Calculated properties

Crystal	System	Method	Remark	Bader charge of In (ground state) [e]	Bader charge of In (with the core hole, counting its charge) [e]	Range of the initial-state In 3d5/2 shifts over the like atoms (highest less lowest) [eV]
hydroxylated bixbyite In2O3(111), with 3.4 bridging OH per nm²	surface In atom (bonded to 5 O, and to Cl of the adsorbate; 1.7 Å below the adsorbate-free surface's top heavy atom; one of 2 alike) beside reacted SiMe3Cl (split into C3H9Si (on O) and Cl (on In)), coverage 0.56 per nm²	r²SCAN on r²SCAN+rVV10 geometries	other products may be lower	1.89	2.30	0.13